Simulation summary

Crystal  Space group  System  Method  Formation energy [eV/atom]  expt.
Bi2PrO4Cl  P4/mmm  -  r²SCAN+rVV10  -2.2  -
ErPd2Si  Pnma  -  DFT-PBE  -1.0  -
IrAgF6  R-3  -  r²SCAN+rVV10  -1.6  -
GaIrNbLi  F-43m  -  DFT-PBE  -0.6  -
SrYPd6  Fm-3m  -  DFT (r2SCAN)  -0.6  -
Cr2O3  R-3  -  PBE+U  -2.2  Cr2O3 (trigonal, R-3c): formation enthalpy = -1141 kJ/mol
Ti7Fe9Si2  R-3m  -  DFT (r2SCAN)  -0.4  -
K3Ag3Sb2  R-3m  -  r²SCAN+rVV10  -0.4  -
CsMo3Te6  P-1  -  r²SCAN+rVV10  -0.5  -
Li5IO6  C2/m  -  DFT (r2SCAN)  -1.7  Li5IO6 (phase not stated): formation enthalpy = -2044 kJ/mol (298 K)
V4LiO4F  I4/mmm  -  DFT (r2SCAN)  -2.3  -
Sn4La3  Cmcm  -  DFT (r2SCAN)  -0.9  -
TlScLi  P63/mmc  -  DFT (r2SCAN)  -0.3  -
Au2Sr5O8  I4/mmm  -  DFT (r2SCAN)  -2.1  -
BaCsF3  Cmcm  -  DFT (r2SCAN)  -3.6  -
ScNi2Al5  I4/mmm  -  DFT (r2SCAN)  -0.6  -
CuMnTi2  Fm-3m  -  DFT (r2SCAN)  -0.1  -
LaRh3Ir2  P6/mmm  no spin  DFT (r2SCAN)  -0.3  -
Al8C3N4  R-3m  -  DFT (r2SCAN)  -0.9  -
BiSrKF6  P3  -  hybrid DFT (HSE06)  -3.1  -
Sc2LuLaO6  Pmn21  -  DFT (r2SCAN)  -3.8  -
Si2H6ClF  Cm  -  r²SCAN+D4  -0.6  -
CeK2S3  Cmmm  -  DFT (r2SCAN)  -1.7  -
VBO3  C2/c  -  DFT-PBE  -2.3  -